Simulation summary

Cd2TeS (P-4m2, No. 115), neutral tellurium vacancy, supercell size: 32 atoms, reference: pure elements by PET-OMAD-S (machine-learned potential) -> E_form 2.10 eV
hafnium tantalum niobium nitride (Hf2TaNbN4) (P3m1, No. 156), neutral antisite tantalum on the niobium sublattice, supercell size: 32 atoms, reference: pure elements by r2SCAN meta-GGA -> E_form 0.16 eV
K2GeAs2 (Ibam), neutral As vacancy, 30-atom cell, from the pure elements by PBE+D3(BJ) (remark: doubtful: it includes the strain energy of another functional's geometry) -> E_form 1.45 eV
indium gallium sulfide (InGaS2) (P-6m2, No. 187), neutral sulfur vacancy (next to 3 In), supercell size: 32 atoms, reference: pure elements by DFT-LDA (remark: doubtful: it includes the strain energy of another functional's geometry) -> E_form 2.29 eV
CdSnGe2Te2 (R3m), neutral Sn-on-Te antisite (next to 3 Cd), 24-atom cell, from the pure elements by PBE+D3(BJ) -> E_form 0.88 eV
Sr-Al compound Sr5Al9 (R-3m, No. 166), neutral aluminum vacancy (3-fold site), strontium-rich, 28 atoms/cell by MACE-MPA-0 (machine-learned potential) -> E_form 0.66 eV
rhombohedral nickel(II) selenide, neutral selenium vacancy, selenium-rich, 30 atoms/cell by PET-OMat-S (machine-learned potential) -> E_form 1.68 eV
indium gallium aluminum nitride (InGaAl4N6) (Cm, No. 8), neutral nitrogen vacancy (site 5 of 6), supercell size: 36 atoms, reference: pure elements by r2SCAN+rVV10 (remark: doubtful: it includes the strain energy of another functional's geometry) -> E_form 3.79 eV